Within rev-vdW-DF2, the reaction Ru(CH2CHCHCH2)(PhEt)* → Ru(PhEt)* + CH2CHCHCH2* on Ru(10-11) (PhEt: ethylbenzene) (remark: the barrier may be far too high, as the path may not begin at the reactant's lowest pose; the saddle is mainly another motion than the bond's breaking) is found to have a Ru-C distance in the transition state (breaking bond) of 2.38 Å, a magnitude of the transition state's imaginary frequency (rigid slab) of 88 cm-1, a net Bader charge on the adsorbate in the transition state of -0.75 e and a zero-point correction to the forward barrier of -0.04 eV.